DFT results

Calculations on a C atom (bonded to H and 2 C, and to Mo of the surface) of intact adsorbed HfCp(NMe2)3 on clean Mo(110) surface (adsorption density 0.89 nm⁻²) with PBEsol ΔSCF on r2SCAN+rVV10 geometries (remark: its lab check passed, but had no case like this; partly dissociated, with a bond stretched by over 18%) yield a C 1s binding energy (referenced to the Fermi level, calibrated to one measured line) of 284.30 eV. With HSE06 on r2SCAN geometries, we obtain for an O atom (bonded to 1 In and 3 Zn; 3.46 Å from the defect) at an O vacancy (charge +2; the missing O was bonded to 4 Zn; nearest metals Zn at 1.5 Å, Zn at 1.9 Å, Zn at 2.8 Å, Zn at 2.9 Å and Zn at 3.0 Å) in amorphous In-Zn-O with In:Zn = 1:3 (remark: such values missed their lab check; a learned potential made the glass; includes a lasting rearrangement of the glass) a ¹⁷O quadrupole coupling C_Q (eQV_zz/h) of -3.82 MHz.